Calculated properties

r2SCAN predicts that a neutral tungsten-site vacancy in N2 W1 Zr1 [P-6m2] (supercell size: 32 atoms, reference: pure elements) (remark: doubtful: it includes the strain energy of another functional's geometry) has an energy of formation of -1.87 eV.
LDA predicts that a neutral hydrogen interstitial in AlB2-type tantalum diboride (+0.75% biaxial (0001) strain, 24-atom supercell, B-rich conditions) (remark: doubtful: it includes the strain energy of another functional's geometry) has an energy of formation of 1.91 eV.
RPBE predicts that neutral silicon on the germanium site (site 5 of 9) in Ge9 Si1 [Cm] (30-atom supercell, Si-rich conditions) (remark: doubtful: it includes the strain energy of another functional's geometry) has an energy of formation of -0.02 eV.
SevenNet-0 (machine-learned potential) predicts that a neutral aluminum-site vacancy in Al1 C3 Hf2 W2 [P-3m1] (supercell size: 48 atoms, reference: pure elements) has an energy of formation of 1.91 eV.
PET-OMat-S (machine-learned potential) gives a neutral hydrogen interstitial in wurtzite gallium nitride [P6_3mc] (36-atom supercell, Ga-rich conditions) an energy of formation of 1.49 eV.
LDA predicts that neutral rhodium on the scandium site in B2 ScRh (32-atom supercell, Rh-rich conditions) (remark: doubtful: it includes the strain energy of another functional's geometry) has an energy of formation of 0.55 eV.
r²SCAN+rVV10 gives a neutral Sb vacancy in half-Heusler ScNiSb [F-43m] (48-atom cell, from the pure elements) an energy of formation of 5.54 eV.
MACE-MPA-0 (machine-learned potential) predicts that a neutral sulfur-site vacancy (next to 3 Ti) in Mo1 S2 Se2 Ti1 [P3m1] (supercell size: 24 atoms, reference: pure elements) (remark: doubtful: it includes the strain energy of another functional's geometry) has an energy of formation of 2.07 eV.
PBE gives a neutral selenium-site vacancy (site 3 of 5) in Hf3 S1 Se5 [P3m1] (supercell size: 63 atoms, reference: pure elements) (remark: doubtful: it includes the strain energy of another functional's geometry) an energy of formation of 3.21 eV.
PET-OMat-S (machine-learned potential) predicts that a neutral tellurium-site vacancy (next to 3 Ge and 3 Sb) in Al1 Ge2 Sb1 Te5 [P3m1] (supercell size: 36 atoms, reference: pure elements) (remark: doubtful: it includes the strain energy of another functional's geometry) has an energy of formation of 1.64 eV.
PET-OMat-S (machine-learned potential) predicts that a neutral Al-on-Nb antisite (11-fold site) in AlNb2 [P63/mmc] (36-atom cell, Nb-rich) has an energy of formation of 0.67 eV.
SevenNet-l3i5 (machine-learned potential) predicts that a neutral Li vacancy in hcp Li [P63/mmc] (48-atom cell, from the pure elements) has an energy of formation of 0.52 eV. When Li (bcc, Im-3m) is measured, the vacancy formation energy is 0.48 eV.
PBE gives a neutral germanium-site vacancy (site 5 of 6) in Ge3 Si1 [P3m1] (32-atom supercell, Ge-rich conditions) (remark: doubtful) an energy of formation of 2.21 eV.
PBE gives neutral indium on the gallium site in CuAu-I ordered InGaAs2 [P-4m2] (supercell size: 32 atoms, reference: pure elements) (remark: doubtful: it includes the strain energy of another functional's geometry) an energy of formation of 0.50 eV.
PBEsol predicts that neutral nitrogen on the phosphorus site in C2 Hf2 N1 Nb2 P1 [I4/mmm] (supercell size: 32 atoms, reference: pure elements) has an energy of formation of -2.51 eV.
LDA gives a neutral tellurium interstitial in Nb1 S2 Te2 W1 [P-6m2] (supercell size: 24 atoms, reference: pure elements) (remark: doubtful: it includes the strain energy of another functional's geometry) an energy of formation of 2.35 eV.
PET-OMat-S (machine-learned potential) gives a neutral Hf-on-Mo antisite in HfMoCN [P3m1] (36-atom cell, from the pure elements) an energy of formation of -0.39 eV.
MACE-MPA-0 (machine-learned potential) gives neutral nickel on the cobalt site in Co1 Mn1 Ni6 [P4/mmm] (supercell size: 32 atoms, reference: pure elements) an energy of formation of -0.04 eV.
PBE predicts that a neutral zinc-site vacancy in cubic zinc sulphide (32-atom supercell, S-rich conditions) (remark: doubtful: it includes the strain energy of another functional's geometry) has an energy of formation of 2.24 eV.
PET-OMat-S (machine-learned potential) gives neutral nickel on the sulfur site in NiCo2S4 (nickel cobalt sulfide) [I4_1/amd] (supercell size: 28 atoms, reference: pure elements) an energy of formation of 2.62 eV.
AM05 gives a neutral selenium-site vacancy in a sheet of Ga2 S1 Se1 (supercell size: 48 atoms, reference: pure elements) (remark: doubtful: it includes the strain energy of another functional's geometry) an energy of formation of 2.30 eV.
SevenNet-0+D3(BJ) (machine-learned potential) gives a neutral bismuth-site vacancy (site 3 of 3) in tsumoite (bismuth monotelluride) (36-atom supercell, Bi-rich conditions) an energy of formation of 1.32 eV.
LDA gives a neutral germanium-site vacancy in Ge1 O6 Si2 [C2] (supercell size: 36 atoms, reference: pure elements) (remark: doubtful: it includes the strain energy of another functional's geometry) an energy of formation of 13.07 eV.
PET-MAD-S 1.6 (machine-learned potential) gives a neutral boron-site vacancy (site 3 of 4) in B8 Cr1 W1 [C2/m] (supercell size: 30 atoms, reference: pure elements) an energy of formation of 2.13 eV.